DFT results

We ran r2SCAN shifted to the HSE06 gap with spin–orbit coupling on ZrH$_2$Po (space group R3m, #160) and found that its ordinary-ray index of refraction at a wavelength of 589 nm is 3.05 and its index of refraction along c at a wavelength of 589 nm is 4.22.
We ran r²SCAN on In$_9$Co$_2$Ba (space group P6/mmm, #191) and found that its N(E$_F$) is 0.18 per eV per atom.
When PtTi$_2$N (space group Cmcm, #63) is calculated with r²SCAN, the mean Ti Bader volume is 9.1 Å^3, the mean Pt Bader volume is 21.1 Å^3 and the mean N Bader volume is 11.1 Å^3.
When Nb$_2$Ra$_3$S$_7$ (space group I4/mmm, #139) is calculated with r2SCAN+rVV10, the niobium 4d occupation number per atom is 4.0, the sulfur 3p occupation number per atom is 4.9 and the mean energy of the filled sulfur 3p states measured from the Fermi level is -3.32 eV.
We ran r²SCAN on RhNi$_2$Hf (space group P4/mmm, #123) and found that its Ni spin moment magnitude (with SOC) is 0.38 μ_B, its Rh spin moment magnitude (with SOC) is 0.17 μ_B and its total spin magnetization with SOC is 0.70 μB per formula unit.
We ran r²SCAN on NaLiMgGe (space group F-43m) and found that its shortest Li–Ge distance is 2.88 angstrom, its shortest Na–Li distance is 2.88 angstrom and its shortest Na–Mg distance is 2.88 angstrom.
When GaZrNi$_2$ (space group P6$_3$/mmc, #194) is calculated with r²SCAN, the ρ × λ (worst axis) is 14.9 ×10⁻¹⁶ Ω m².
We ran r2SCAN+rVV10 on Ba2Zr6BBr17 (space group I4/m) and found that its volume per atom is 28.6 A^3/atom.